RbZn4P3 (rubidium zinc phosphide) (R-3m, no. 166); DD-r²SCANH; calculated widest gap in the density of states around EF: 1.268 eV; calculated HOMO-LUMO energy gap ΔEHL: 1.268 eV
MgCd5La8Ge2 (I4/mmm); r2SCAN meta-GGA; calculated density: 6.500 g/cm3; mean nearest-neighbour distance: 3.286 Å; lattice constant a: 5.591 Å; length of lattice vector c: 30.12 Å; average distance from Mg to its 8 nearest neighbors: 3.424 Å; average distance from Cd to its 8 nearest neighbors: 3.436 Å
cubic inverse perovskite Ca3SiO; DFT (PBEsol); G_VRH: 54.09 GPa; Hill Young's modulus EH: 127.2 GPa; C11: 139.4 GPa; C12: 28.36 GPa; C44: 53.16 GPa; Poisson's ratio (Hill): 0.176
monoclinic BiBa2SbO6, (010) surface plane, thickness t = 9.0 Å; r²SCAN+D4; calculated smallest direct gap: 1.211 eV
ScSiTe3 (P-31m, no. 162), nanosheet, number of layers: 1; DFT-LDA; electron affinity: 4.99 eV
In13ReSe14 (R3); HISS; calculated widest gap in the density of states around EF: 1.543 eV; calculated HOMO-LUMO energy gap ΔEHL: 1.543 eV
Ba-Ag-Hg-Ga compound Ba2Ag3HgGa6 (P-6m2, no. 187); PET-MAD-S 1.6 (machine-learned potential); S-wave velocity of the polycrystalline material: 1.675 km/s; θD from the mean sound velocity: 198.9 K
Zr4AlAs (zirconium aluminum arsenide) (P4/mcc, no. 124), (101) surface plane, thickness t = 4.2 Å; r2SCAN meta-GGA; workfunction: 3.73 eV
USeO5 (P21/m, no. 11), nanosheet, 2 monolayers; r²SCAN+D3(BJ); valence band maximum below the vacuum level: 7.33 eV
Ir-Al-Cd compound Ir21AlCd2 (Immm, no. 71); PET-MAD-S 1.6 (machine-learned potential); enthalpy of formation: 0.02 eV per atom
K2SiAs2 (Ibam), Se substituting for As, 1 in 12; DFT (PBEsol) (remark: doubtful: it relaxed to a cell whose proportions differ from the given one's by over 8%); substitution energy: -0.12 eV
CaHOF (Pmn21, no. 31), (100) surface plane, thickness t = 7.0 Å; HSE06 hybrid DFT; slab thickness d between the centres of the outermost atoms: 6.159 Å; closest atom–atom distance: 0.961 Å
Mo-Ru compound Mo2Ru5 (R-3m, no. 166), Au substituting for Ru (site 3 of 3), x_Au = 5%; DFT-LDA; density of states N(E) averaged over approximately EF ± 0.4 eV: 1.131 states/eV per atom
In6HgTe4 (P-1), (110) surface, 4.0 Å film; HSE06 hybrid DFT; calculated smallest direct gap: 1.293 eV
Zr3S4Se2 (P-3m1, no. 164), Br substituting for Se, 1 in every 14 substituted; rev-vdW-DF2 (remark: doubtful: it includes the strain energy of another functional's geometry); substitution energy: -0.57 eV
Cd6Se5Te (P31m, no. 157); N12 (remark: doubtful: it includes the strain energy of another functional's geometry); enthalpy of formation: -0.50 eV per atom